gas-phase ligand-exchange reaction AlHF2 + SiH4 → AlH2F + SiH3F by transition-state theory with Eckart tunneling on PW6B95-D3(BJ)//ωB97X-D3(BJ) (remark: not checked against measurements) => log10 of the high-pressure-limit rate constant (cm³ molecule⁻¹ s⁻¹) at 100 °C -19.7, log10 of the high-pressure-limit rate constant (cm³ molecule⁻¹ s⁻¹) at 200 °C -18.2, log10 of the high-pressure-limit rate constant (cm³ molecule⁻¹ s⁻¹) at 300 °C -17.3, log10 of the high-pressure-limit rate constant (cm³ molecule⁻¹ s⁻¹) at 400 °C -16.6
insertion reaction Sn(CH3)4 + GeH2 → Sn(GeH2CH3)(CH3)3 in the gas phase by transition-state theory with Eckart tunneling on CCSD(T)//ωB97X-D3(BJ) (remark: the same calculation in ωB97M-V missed its lab check on rates; may be far slower at low pressure; its basis overbinds saddles with such heavy atoms, so the barrier is probably too low) => log10 of the high-pressure-limit rate constant (cm³ molecule⁻¹ s⁻¹) at 100 °C -14.8, log10 of the high-pressure-limit rate constant (cm³ molecule⁻¹ s⁻¹) at 200 °C -14.6, log10 of the high-pressure-limit rate constant (cm³ molecule⁻¹ s⁻¹) at 300 °C -14.4, log10 of the high-pressure-limit rate constant (cm³ molecule⁻¹ s⁻¹) at 400 °C -14.2
Ga(CH3)3 + CH3SH → Ga(CH3S)(CH3)2 + CH4 (gas-phase protonolysis) by transition-state theory with Eckart tunneling on PBE0-D3(BJ)//ωB97X-D3(BJ) (remark: the same calculation in ωB97M-V missed its lab check on rates) => log10 of the high-pressure-limit rate constant (cm³ molecule⁻¹ s⁻¹) at 100 °C -18.0, log10 of the high-pressure-limit rate constant (cm³ molecule⁻¹ s⁻¹) at 200 °C -17.2, log10 of the high-pressure-limit rate constant (cm³ molecule⁻¹ s⁻¹) at 300 °C -16.6, log10 of the high-pressure-limit rate constant (cm³ molecule⁻¹ s⁻¹) at 400 °C -16.2
reaction NbCl5(g) + Si2Cl6(g) → Nb(SiCl3)Cl4(g) + SiCl4(g) by transition-state theory with Eckart tunneling on PBE0-D3(BJ)//ωB97X-D3(BJ) (remark: not checked against measurements) => log10 of the high-pressure-limit rate constant (cm³ molecule⁻¹ s⁻¹) at 100 °C -38.6, log10 of the high-pressure-limit rate constant (cm³ molecule⁻¹ s⁻¹) at 200 °C -33.8, log10 of the high-pressure-limit rate constant (cm³ molecule⁻¹ s⁻¹) at 300 °C -30.6, log10 of the high-pressure-limit rate constant (cm³ molecule⁻¹ s⁻¹) at 400 °C -28.3
gas-phase ligand metathesis Sn(N(CH3)2)4 + BH3 → SnH(N(CH3)2)3 + BH2N(CH3)2 by transition-state theory with Eckart tunneling on PW6B95-D3(BJ)//ωB97X-D3(BJ) (remark: not checked against measurements; in ωB97M-V at 300 °C it's limited by collisions, so only an upper bound; overstated, as the saddle lies below the reactants) => log10 of the high-pressure-limit rate constant (cm³ molecule⁻¹ s⁻¹) at 100 °C -9.2, log10 of the high-pressure-limit rate constant (cm³ molecule⁻¹ s⁻¹) at 200 °C -9.2, log10 of the high-pressure-limit rate constant (cm³ molecule⁻¹ s⁻¹) at 300 °C -9.1, log10 of the high-pressure-limit rate constant (cm³ molecule⁻¹ s⁻¹) at 400 °C -9.1
the gas-phase protolysis Ta(CH3O)(CH3)3Cl + CH3OH → Ta(CH3O)2(CH3)3 + HCl by transition-state theory with Eckart tunneling on ωB97M-V//ωB97X-D3(BJ) (remark: this method missed its lab check on rates) => log10 of the high-pressure-limit rate constant (cm³ molecule⁻¹ s⁻¹) at 100 °C -17.0, log10 of the high-pressure-limit rate constant (cm³ molecule⁻¹ s⁻¹) at 200 °C -16.5, log10 of the high-pressure-limit rate constant (cm³ molecule⁻¹ s⁻¹) at 300 °C -16.1, log10 of the high-pressure-limit rate constant (cm³ molecule⁻¹ s⁻¹) at 400 °C -15.8
CpTa(CO)4 + PH3 gas-phase protolysis to Ta(PH2)(CO)4 + CpH by transition-state theory with Eckart tunneling on PBE0-D3(BJ)//ωB97X-D3(BJ) (remark: the same calculation in ωB97M-V missed its lab check on rates) => log10 of the high-pressure-limit rate constant (cm³ molecule⁻¹ s⁻¹) at 100 °C -39.6, log10 of the high-pressure-limit rate constant (cm³ molecule⁻¹ s⁻¹) at 200 °C -33.8, log10 of the high-pressure-limit rate constant (cm³ molecule⁻¹ s⁻¹) at 300 °C -30.2, log10 of the high-pressure-limit rate constant (cm³ molecule⁻¹ s⁻¹) at 400 °C -27.6
protolytic cleavage of a ligand from IrCl3 by HN(CH3)2 yielding Ir(N(CH3)2)Cl2 and HCl in the gas phase by transition-state theory with Eckart tunneling on r2SCAN-D4//ωB97X-D3(BJ) (remark: the same calculation in ωB97M-V missed its lab check on rates; needs a change of spin, so may be far slower; overstated, as the saddle lies below the reactants; the pair may be trapped as a complex; strong spin-orbit coupling is left out) => base-10 logarithm of the bimolecular rate constant in cm³ molecule⁻¹ s⁻¹ for the triplet path at 100 °C in the high-pressure limit -10.0, base-10 logarithm of the bimolecular rate constant in cm³ molecule⁻¹ s⁻¹ for the triplet path at 200 °C in the high-pressure limit -10.8, base-10 logarithm of the bimolecular rate constant in cm³ molecule⁻¹ s⁻¹ for the triplet path at 300 °C in the high-pressure limit -11.4, base-10 logarithm of the bimolecular rate constant in cm³ molecule⁻¹ s⁻¹ for the triplet path at 400 °C in the high-pressure limit -11.8
the gas-phase protolysis Hf(OH)3F + H2O → Hf(OH)4 + HF by transition-state theory with Eckart tunneling on ωB97M-V//ωB97X-D3(BJ) (remark: this method missed its lab check on rates) => log10 of the high-pressure-limit rate constant (cm³ molecule⁻¹ s⁻¹) at 100 °C -16.7, log10 of the high-pressure-limit rate constant (cm³ molecule⁻¹ s⁻¹) at 200 °C -15.3, log10 of the high-pressure-limit rate constant (cm³ molecule⁻¹ s⁻¹) at 300 °C -14.6, log10 of the high-pressure-limit rate constant (cm³ molecule⁻¹ s⁻¹) at 400 °C -14.3
gas-phase ligand metathesis Pt(acac)2 + SiH2Cl2 → PtH(acac) + SiHCl2OC(CH3)(CHC(CH3)(O)), acac: acetylacetonate by transition-state theory with Eckart tunneling on PBE0-D3(BJ)//ωB97X-D3(BJ) (remark: not checked against measurements) => log10 of the high-pressure-limit rate constant (cm³ molecule⁻¹ s⁻¹) at 100 °C -28.8, log10 of the high-pressure-limit rate constant (cm³ molecule⁻¹ s⁻¹) at 200 °C -25.8, log10 of the high-pressure-limit rate constant (cm³ molecule⁻¹ s⁻¹) at 300 °C -23.9, log10 of the high-pressure-limit rate constant (cm³ molecule⁻¹ s⁻¹) at 400 °C -22.5
gas-phase reaction MoCp2 + SiH3NHSiH3 → MoH(N(SiH3)2)Cp2, second reactant: a molecular model of an imide bridge; surface modeled: silicon nitride by transition-state theory with Eckart tunneling on r2SCAN-D4//ωB97X-D3(BJ) (remark: not checked against measurements; needs a change of spin, so may be far slower; another path, which needs no crossing of spins, may set the rate) => log10(k_∞/cm³ molecule⁻¹ s⁻¹) at 100 °C on the singlet surface -21.5, log10(k_∞/cm³ molecule⁻¹ s⁻¹) at 200 °C on the singlet surface -20.4, log10(k_∞/cm³ molecule⁻¹ s⁻¹) at 300 °C on the singlet surface -19.6, log10(k_∞/cm³ molecule⁻¹ s⁻¹) at 400 °C on the singlet surface -19.0
gas-phase ligand-exchange reaction AlH(C2H5)2 + SiH4 → AlH2(C2H5) + SiH3CH2CH3 by transition-state theory with Eckart tunneling on CCSD(T)//ωB97X-D3(BJ) (remark: not checked against measurements) => log10 of the high-pressure-limit rate constant (cm³ molecule⁻¹ s⁻¹) at 100 °C -27.6, log10 of the high-pressure-limit rate constant (cm³ molecule⁻¹ s⁻¹) at 200 °C -24.8, log10 of the high-pressure-limit rate constant (cm³ molecule⁻¹ s⁻¹) at 300 °C -22.9, log10 of the high-pressure-limit rate constant (cm³ molecule⁻¹ s⁻¹) at 400 °C -21.5
gas-phase oxidative addition Ru(chd)(CO)2 + H2S → RuH(chd)(SH)(CO)2, chd: 1,3-cyclohexadiene by transition-state theory with Eckart tunneling on ωB97M-V//ωB97X-D3(BJ) (remark: this method missed its lab check on rates; overstated, as the saddle lies below the reactants; may be far slower at low pressure) => log10 of the high-pressure-limit rate constant (cm³ molecule⁻¹ s⁻¹) at 100 °C -10.3, log10 of the high-pressure-limit rate constant (cm³ molecule⁻¹ s⁻¹) at 200 °C -11.1, log10 of the high-pressure-limit rate constant (cm³ molecule⁻¹ s⁻¹) at 300 °C -11.5, log10 of the high-pressure-limit rate constant (cm³ molecule⁻¹ s⁻¹) at 400 °C -11.8
the gas-phase protolysis ZrCl2F2 + HF → ZrClF3 + HCl by transition-state theory with Eckart tunneling on PW6B95-D3(BJ)//ωB97X-D3(BJ) (remark: the same calculation in ωB97M-V missed its lab check on rates; overstated, as the saddle lies below the reactants) => log10 of the high-pressure-limit rate constant (cm³ molecule⁻¹ s⁻¹) at 100 °C -13.0, log10 of the high-pressure-limit rate constant (cm³ molecule⁻¹ s⁻¹) at 200 °C -13.0, log10 of the high-pressure-limit rate constant (cm³ molecule⁻¹ s⁻¹) at 300 °C -13.0, log10 of the high-pressure-limit rate constant (cm³ molecule⁻¹ s⁻¹) at 400 °C -12.9
the gas-phase abstraction WO2Cl2 + SiCl3 → WO2Cl + SiCl4 by transition-state theory with Eckart tunneling on PBE0-D3(BJ)//ωB97X-D3(BJ) (remark: not checked against measurements; strong spin-orbit coupling is left out) => log10 of the high-pressure-limit rate constant (cm³ molecule⁻¹ s⁻¹) at 100 °C -17.2, log10 of the high-pressure-limit rate constant (cm³ molecule⁻¹ s⁻¹) at 200 °C -16.9, log10 of the high-pressure-limit rate constant (cm³ molecule⁻¹ s⁻¹) at 300 °C -16.6, log10 of the high-pressure-limit rate constant (cm³ molecule⁻¹ s⁻¹) at 400 °C -16.4
SiHCl2N(CH3)2 + HCl → SiCl3N(CH3)2 + H2 (gas-phase protonolysis) by transition-state theory with Eckart tunneling on r2SCAN-D4//ωB97X-D3(BJ) (remark: the same calculation in ωB97M-V missed its lab check on rates) => log10 of the high-pressure-limit rate constant (cm³ molecule⁻¹ s⁻¹) at 100 °C -32.2, log10 of the high-pressure-limit rate constant (cm³ molecule⁻¹ s⁻¹) at 200 °C -28.3, log10 of the high-pressure-limit rate constant (cm³ molecule⁻¹ s⁻¹) at 300 °C -25.7, log10 of the high-pressure-limit rate constant (cm³ molecule⁻¹ s⁻¹) at 400 °C -23.8
the gas-phase protolysis SnH(CH3)3 + H2 → SnH2(CH3)2 + CH4 by transition-state theory with Eckart tunneling on CCSD(T)//ωB97X-D3(BJ) (remark: the same calculation in ωB97M-V missed its lab check on rates; its basis overbinds saddles with such heavy atoms, so the barrier is probably too low) => log10 of the high-pressure-limit rate constant (cm³ molecule⁻¹ s⁻¹) at 100 °C -49.2, log10 of the high-pressure-limit rate constant (cm³ molecule⁻¹ s⁻¹) at 200 °C -42.1, log10 of the high-pressure-limit rate constant (cm³ molecule⁻¹ s⁻¹) at 300 °C -37.0, log10 of the high-pressure-limit rate constant (cm³ molecule⁻¹ s⁻¹) at 400 °C -33.3
AlH(CH3)2 + CH3CH2OH → Al(CH3CH2O)(CH3)2 + H2 (gas-phase protonolysis) by transition-state theory with Eckart tunneling on ωB97M-V//ωB97X-D3(BJ) (remark: this method missed its lab check on rates; overstated, as the saddle lies below the reactants) => log10 of the high-pressure-limit rate constant (cm³ molecule⁻¹ s⁻¹) at 100 °C -10.5, log10 of the high-pressure-limit rate constant (cm³ molecule⁻¹ s⁻¹) at 200 °C -11.4, log10 of the high-pressure-limit rate constant (cm³ molecule⁻¹ s⁻¹) at 300 °C -11.9, log10 of the high-pressure-limit rate constant (cm³ molecule⁻¹ s⁻¹) at 400 °C -12.3
MoO2(NH2)Br + NH3 → MoO2(NH2)2 + HBr (gas-phase protonolysis) by transition-state theory with Eckart tunneling on ωB97M-V//ωB97X-D3(BJ) (remark: this method missed its lab check on rates) => log10 of the high-pressure-limit rate constant (cm³ molecule⁻¹ s⁻¹) at 100 °C -21.6, log10 of the high-pressure-limit rate constant (cm³ molecule⁻¹ s⁻¹) at 200 °C -19.8, log10 of the high-pressure-limit rate constant (cm³ molecule⁻¹ s⁻¹) at 300 °C -18.7, log10 of the high-pressure-limit rate constant (cm³ molecule⁻¹ s⁻¹) at 400 °C -17.9
Ga(C2H5)3 + CH3CH2OH → Ga(CH3CH2O)(C2H5)2 + C2H6 (gas-phase protonolysis) by transition-state theory with Eckart tunneling on r2SCAN-D4//ωB97X-D3(BJ) (remark: the same calculation in ωB97M-V missed its lab check on rates) => log10 of the high-pressure-limit rate constant (cm³ molecule⁻¹ s⁻¹) at 100 °C -16.7, log10 of the high-pressure-limit rate constant (cm³ molecule⁻¹ s⁻¹) at 200 °C -16.4, log10 of the high-pressure-limit rate constant (cm³ molecule⁻¹ s⁻¹) at 300 °C -16.2, log10 of the high-pressure-limit rate constant (cm³ molecule⁻¹ s⁻¹) at 400 °C -16.0
Al(C2H5)2(CH3O) + CH3OH → Al(C2H5)(CH3O)2 + C2H6 (gas-phase protonolysis) by transition-state theory with Eckart tunneling on PW6B95-D3(BJ)//ωB97X-D3(BJ) (remark: the same calculation in ωB97M-V missed its lab check on rates; overstated, as the saddle lies below the reactants) => log10 of the high-pressure-limit rate constant (cm³ molecule⁻¹ s⁻¹) at 100 °C -13.0, log10 of the high-pressure-limit rate constant (cm³ molecule⁻¹ s⁻¹) at 200 °C -13.4, log10 of the high-pressure-limit rate constant (cm³ molecule⁻¹ s⁻¹) at 300 °C -13.6, log10 of the high-pressure-limit rate constant (cm³ molecule⁻¹ s⁻¹) at 400 °C -13.7
protolytic cleavage of a ligand from TaI5 by HN(CH3)2 yielding Ta(N(CH3)2)I4 and HI in the gas phase by transition-state theory with Eckart tunneling on PBE0-D3(BJ)//ωB97X-D3(BJ) (remark: the same calculation in ωB97M-V missed its lab check on rates; part of the path wasn't followed, so the barrier may be higher) => log10 of the high-pressure-limit rate constant (cm³ molecule⁻¹ s⁻¹) at 100 °C -17.5, log10 of the high-pressure-limit rate constant (cm³ molecule⁻¹ s⁻¹) at 200 °C -17.1, log10 of the high-pressure-limit rate constant (cm³ molecule⁻¹ s⁻¹) at 300 °C -16.7, log10 of the high-pressure-limit rate constant (cm³ molecule⁻¹ s⁻¹) at 400 °C -16.5
SiCl2I2 + HI → SiClI3 + HCl (gas-phase protonolysis) by transition-state theory with Eckart tunneling on ωB97M-V//ωB97X-D3(BJ) (remark: this method missed its lab check on rates) => log10 of the high-pressure-limit rate constant (cm³ molecule⁻¹ s⁻¹) at 100 °C -39.0, log10 of the high-pressure-limit rate constant (cm³ molecule⁻¹ s⁻¹) at 200 °C -33.6, log10 of the high-pressure-limit rate constant (cm³ molecule⁻¹ s⁻¹) at 300 °C -30.1, log10 of the high-pressure-limit rate constant (cm³ molecule⁻¹ s⁻¹) at 400 °C -27.7
gas-phase oxidative addition Ir(C2H4)Cp + CH4 → IrH(C2H4)(CH3)Cp by transition-state theory with Eckart tunneling on CCSD(T)//ωB97X-D3(BJ) (remark: the same calculation in ωB97M-V missed its lab check on rates; overstated, as the saddle lies below the reactants; may be far slower at low pressure; its basis overbinds saddles with such heavy atoms, so the barrier is probably too low) => log10 of the high-pressure-limit rate constant (cm³ molecule⁻¹ s⁻¹) at 100 °C -9.4, log10 of the high-pressure-limit rate constant (cm³ molecule⁻¹ s⁻¹) at 200 °C -10.0, log10 of the high-pressure-limit rate constant (cm³ molecule⁻¹ s⁻¹) at 300 °C -10.4, log10 of the high-pressure-limit rate constant (cm³ molecule⁻¹ s⁻¹) at 400 °C -10.7
gas-phase protolysis Ti(N(CH3)2)3Cp + N2H4 → Ti(N(CH3)2)3(NH2NH) + CpH by transition-state theory with Eckart tunneling on ωB97M-V//ωB97X-D3(BJ) (remark: this method missed its lab check on rates; part of the path wasn't followed, so the barrier may be higher) => log10 of the high-pressure-limit rate constant (cm³ molecule⁻¹ s⁻¹) at 100 °C -26.5, log10 of the high-pressure-limit rate constant (cm³ molecule⁻¹ s⁻¹) at 200 °C -24.1, log10 of the high-pressure-limit rate constant (cm³ molecule⁻¹ s⁻¹) at 300 °C -22.5, log10 of the high-pressure-limit rate constant (cm³ molecule⁻¹ s⁻¹) at 400 °C -21.3
RhCl3 + H2O2 → Rh(OOH)Cl2 + HCl (gas-phase protonolysis) by transition-state theory with Eckart tunneling on CCSD(T)//ωB97X-D3(BJ) (remark: the same calculation in ωB97M-V missed its lab check on rates; a ground state's spin is unsure; overstated, as the saddle lies below the reactants; its basis overbinds saddles with such heavy atoms, so the barrier is probably too low) => log10 of the high-pressure-limit rate constant (cm³ molecule⁻¹ s⁻¹) at 100 °C -10.0, log10 of the high-pressure-limit rate constant (cm³ molecule⁻¹ s⁻¹) at 200 °C -10.9, log10 of the high-pressure-limit rate constant (cm³ molecule⁻¹ s⁻¹) at 300 °C -11.5, log10 of the high-pressure-limit rate constant (cm³ molecule⁻¹ s⁻¹) at 400 °C -11.9
gas-phase ligand-exchange reaction HfHCl3 + SiH4 → HfH2Cl2 + SiH3Cl by transition-state theory with Eckart tunneling on ωB97M-V//ωB97X-D3(BJ) (remark: not checked against measurements) => log10 of the high-pressure-limit rate constant (cm³ molecule⁻¹ s⁻¹) at 100 °C -28.7, log10 of the high-pressure-limit rate constant (cm³ molecule⁻¹ s⁻¹) at 200 °C -25.5, log10 of the high-pressure-limit rate constant (cm³ molecule⁻¹ s⁻¹) at 300 °C -23.4, log10 of the high-pressure-limit rate constant (cm³ molecule⁻¹ s⁻¹) at 400 °C -21.9
the gas-phase ligand exchange SnH2(CH3)2 + AlH3 → SnH3(CH3) + AlH2(CH3) by transition-state theory with Eckart tunneling on r2SCAN-D4//ωB97X-D3(BJ) (remark: not checked against measurements) => log10 of the high-pressure-limit rate constant (cm³ molecule⁻¹ s⁻¹) at 100 °C -16.6, log10 of the high-pressure-limit rate constant (cm³ molecule⁻¹ s⁻¹) at 200 °C -16.0, log10 of the high-pressure-limit rate constant (cm³ molecule⁻¹ s⁻¹) at 300 °C -15.6, log10 of the high-pressure-limit rate constant (cm³ molecule⁻¹ s⁻¹) at 400 °C -15.2
gas-phase protolysis NbH3Cp2 + HCl → NbH2Cp2Cl + H2 by transition-state theory with Eckart tunneling on r2SCAN-D4//ωB97X-D3(BJ) (remark: the same calculation in ωB97M-V missed its lab check on rates) => log10 of the high-pressure-limit rate constant (cm³ molecule⁻¹ s⁻¹) at 100 °C -21.4, log10 of the high-pressure-limit rate constant (cm³ molecule⁻¹ s⁻¹) at 200 °C -19.5, log10 of the high-pressure-limit rate constant (cm³ molecule⁻¹ s⁻¹) at 300 °C -18.2, log10 of the high-pressure-limit rate constant (cm³ molecule⁻¹ s⁻¹) at 400 °C -17.2
gas-phase ligand-exchange reaction RuOF4 + SiH2Cl2 → RuH(O)F3 + SiHCl2F by transition-state theory with Eckart tunneling on CCSD(T)//ωB97X-D3(BJ) (remark: not checked against measurements; its basis overbinds saddles with such heavy atoms, so the barrier is probably too low) => log10 of the high-pressure-limit rate constant (cm³ molecule⁻¹ s⁻¹) at 100 °C -21.2, log10 of the high-pressure-limit rate constant (cm³ molecule⁻¹ s⁻¹) at 200 °C -19.8, log10 of the high-pressure-limit rate constant (cm³ molecule⁻¹ s⁻¹) at 300 °C -18.9, log10 of the high-pressure-limit rate constant (cm³ molecule⁻¹ s⁻¹) at 400 °C -18.2
gas-phase abstraction Ni(dmap)2 + CH3 → Ni(CH3N(CH3)CH2CH(CH2)O)(dmap) + CH4, dmap: 1-dimethylamino-2-propoxide by transition-state theory with Eckart tunneling on ωB97M-V//ωB97X-D3(BJ) (remark: not checked against measurements) => log10 of the high-pressure-limit rate constant (cm³ molecule⁻¹ s⁻¹) at 100 °C -19.7, log10 of the high-pressure-limit rate constant (cm³ molecule⁻¹ s⁻¹) at 200 °C -18.5, log10 of the high-pressure-limit rate constant (cm³ molecule⁻¹ s⁻¹) at 300 °C -17.6, log10 of the high-pressure-limit rate constant (cm³ molecule⁻¹ s⁻¹) at 400 °C -16.9
the gas-phase ligand exchange WO2Cl2 + SiH(CH3)3 → WH(O)2Cl + SiCl(CH3)3 by transition-state theory with Eckart tunneling on ωB97M-V//ωB97X-D3(BJ) (remark: not checked against measurements) => log10 of the high-pressure-limit rate constant (cm³ molecule⁻¹ s⁻¹) at 100 °C -25.4, log10 of the high-pressure-limit rate constant (cm³ molecule⁻¹ s⁻¹) at 200 °C -23.2, log10 of the high-pressure-limit rate constant (cm³ molecule⁻¹ s⁻¹) at 300 °C -21.8, log10 of the high-pressure-limit rate constant (cm³ molecule⁻¹ s⁻¹) at 400 °C -20.7